Pd3TeSe5 [R3, #146] / rev-vdW-DF2 / average volume per atom 20.7 Å3/atom
GaAlO3 [R3m] / PBEsol / lowest optical-branch frequency at the BZ center (negative for an imaginary mode) 176.0 cm^-1 / one-third of the trace of the high-frequency dielectric tensor 3.813 / n_avg (long-wavelength limit, mean over directions) 1.953 / refractive index difference ne − no -0.096
hafnium zirconate [Pm, #6] / PBEsol / lattice parameter along the a axis 3.778 Å / lattice parameter b 3.431 Å / lattice constant c 5.157 Å / density ρ 8.290 g/cm³ / average nearest-neighbor distance ⟨dNN⟩ 2.073 Å / lattice angle β of the conventional cell 90.20 deg
CuAsN2 [C2, #5] / rev-vdW-DF2 (remark: doubtful: it includes the strain energy of another functional's geometry) / relative energy E_rel (reference: I-42d ordering) 98.44 meV/atom
SnPdTe3Se [P3m1, #156], +1.5% (0001) biaxial strain / r²SCAN / lattice parameter along the a axis 4.143 Å / lattice constant c 10.98 Å / density ρ 6.990 g/cm³ / average nearest-neighbor distance ⟨dNN⟩ 2.822 Å / shortest Te–neighbor distance in the first coordination shell 2.710 Å / longest center-to-vertex distance in the Te coordination polyhedron 3.487 Å
bismuth thallium fluoride BiTlF6 [R-3, #148] / PET-MAD-S 1.6 (machine-learned potential) / bulk modulus K 19 GPa
magnesium mercury sulfide MgHgS2 [P21/m, #11] / rev-vdW-DF2 / calculated energy band gap 1.14 eV
Pd6NiAg intermetallic [P4/mmm, #123], -0.5% [001] uniaxial strain / PBEsol / strain energy 0.121 meV/atom / σ (uniaxial, tension positive) -0.494 GPa
zirconium copper phosphide Zr6CuP2 [P-62m, #189] / PBEsol / density of states within about 0.2 eV of the Fermi energy 0.950 states/eV per atom / GH 67.37 GPa / isotropic Young's modulus in the Voigt–Reuss–Hill (VRH) scheme 173.6 GPa / elastic constant C11 219.6 GPa / elastic constant C12 98.08 GPa / elastic constant C13 97.44 GPa
YTaIr2Sb2 [Pmn21] / PET-MAD-S 1.6 (machine-learned potential) (remark: without LO-TO splitting) / maximum zone-center phonon frequency (no LO-TO splitting) 216 cm^-1
RuCuAl4 intermetallic [P4/mmm, #123], under biaxial strain of +2.25% in the (001) plane, other dimensions fixed / WC / density of states within about 0.2 eV of the Fermi energy 0.463 states/eV per atom
TaMoCo4Al2 intermetallic [P4/mmm, #123], under biaxial strain of +1.5% in the (001) plane, other dimensions fixed / PBEsol / density of states within about 0.2 eV of the Fermi energy 0.763 states/eV per atom / spin polarization around the Fermi energy -15.96 % / maximum site-projected spin moment 1.041 μB / ⟨σ∥⟩ (tension positive) 6.691 GPa